Calculated properties

When a hafnium-on-calcium substitution (HfCa) in CaZnIn₅ (P4/mmm) (1 out of 4) is calculated with HSE, the substitution energy E_sub is 1.5 eV. We ran PBEsol+D3(BJ) on Bi4STe4Se (Cm) and found that its conduction-band effective mass is 0.12 mₑ. When a neutral Zr interstitial in ZrPt2Si2 (P4/nmm) (40-atom cell, from the pure elements) is calculated with HSE (remark: doubtful: it includes the strain energy of another functional's geometry), the ΔEf is 4.2 eV. We ran r²SCAN on a (100) slab of Mg₂Sn₂GeO₈ (C2/m) (film thickness 15.0 Å) and found that its ionisation energy is 6.4 eV.